{"formula": "SnSb2Te4", "sg": "R-3m", "case": "tungsten incorporated on the antimony sublattice, 1-in-8 replacement", "xc": "DFT (PBEsol)", "net spin moment of the cell [μB]": 3, "largest spin moment on one atom [μB]": 2.359}
{"formula": "Pt3Pd4Au", "sg": "C2/m", "case": "neutral palladium vacancy (next to 3 Au, 4 Pd and 5 Pt), 32 atoms per supercell, pure elements as reference", "xc": "SevenNet-0 (machine-learned potential)", "formation energy [eV]": 1.0}
{"formula": "La5Ir2Zn5", "case": "(100)-oriented film, thickness ≈ 12 Å, indices referred to the ordered cell, Sc substituted for the outermost La", "xc": "r2SCAN meta-GGA", "density of states within about 0.2 eV of the Fermi level [states/eV per atom]": 0.852}
{"formula": "LaPSe", "sg": "Pnma", "xc": "PET-OMAD-S (machine-learned potential)", "bulk modulus [GPa]": 59}
{"formula": "Co3Ga4", "sg": "R-3m", "case": "iridium incorporated on the cobalt sublattice (11-fold site), 1-in-12 replacement", "xc": "OFR2", "density of states within about 0.4 eV of the Fermi level [states/eV per atom]": 0.697}
{"formula": "AgSn4Sb5", "sg": "I4/mmm", "case": "neutral Sb vacancy (next to 4 Ag and 2 Sn), 50-atom cell, from the pure elements", "xc": "rSCAN", "remark": "doubtful: it includes the strain energy of another functional's geometry", "formation energy [eV]": 0.1}
{"formula": "(110) Mg2ZnN2 surface", "sg": "I4/mmm", "case": "6.6 Å slab", "xc": "HSE03", "computed band gap [eV]": 1.7}
{"formula": "Li3YAs2", "case": "(10-10) film, about 11 Å thick (on the ordered crystal's own axes), with Na for the outermost Li", "xc": "optB86b-vdW", "remark": "doubtful: the gap is so narrow that the bands may be crossed or inverted", "computed band gap [eV]": 0.1}